With BEEF-vdW, we obtain for CuCoTi (Cmcm) a computed bandgap of 0.0 eV.
With PBEsol, we obtain for Ga2NbMg (P4/mmm) an enthalpy of formation of -0.2 eV atom⁻¹.
With SevenNet-l3i5 (machine-learned potential), we obtain for Sn4Mg2NaKO10F2 (C2/m) (remark: without LO-TO splitting) a highest optical phonon frequency at Γ of 720 cm⁻¹.
With r²SCAN+D3(BJ)-ATM, we obtain for AlNa3As2 (Ibam) a volume of 23 Å3/atom.
With HSE06, we obtain for SnIn2Ca3 (Cmmm) a volume of 29 Å3/atom.
With r2SCAN, we obtain for SnSi6C (P3m1) (at 10 GPa) an electronic DOS in a window of about ±0.2 eV centered on the Fermi energy of 0.167 states/eV per atom.
With LDA, we obtain for In2HgCu2Se5 (Cm) (remark: doubtful: it includes the strain energy of another functional's geometry) an enthalpy of formation of -0.4 eV atom⁻¹.
Calculations on GaCu8 (I4/mmm) with optPBE-vdW yield an enthalpy of formation of 0.0 eV atom⁻¹.
With HSE06, we obtain for potassium aluminate (Pna2_1) (on the lattice of AgAlO2) a nearest-neighbor distance averaged over all atoms of 1.899 Å and an average distance from the K site to its 4 nearest neighbors of 2.656 Å.
With HSE06, we obtain for wurtzite beryllium oxide (+5.4% shear strain between [11-20] and [0001]) a computed direct band gap of 9.373 eV. As measured, unstrained BeO (P63mc) has a band gap of 10.5 eV.
With r2SCAN, we obtain for Cu2AgPS4 (Pmn2_1) a computed bandgap of 1.5 eV.
Calculations on Au2K (Imma) with AM05 yield an electronic DOS in a window of about ±0.2 eV centered on the Fermi energy of 0.217 states/eV per atom.
With TASK, we obtain for In2Ir2B (Immm) (at 4.5 GPa) an electronic DOS in a window of about ±0.2 eV centered on the Fermi energy of 0.273 states/eV per atom.
Calculations on SnCuNiMg (F-43m) with r2SCAN yield a volume of 15 Å3/atom.
With PBEsol, we obtain for TaNi6Cd (P4/mmm) (on the lattice of TaNi6In) an electronic DOS in a window of about ±0.2 eV centered on the Fermi energy of 0.888 states/eV per atom.
Calculations on InCuSn2 (P4/mmm) (on the lattice of Ag2CuIn) with PBEsol yield an out-of-plane (c-axis) ρλ product of 6.435 10⁻¹⁶ Ω m².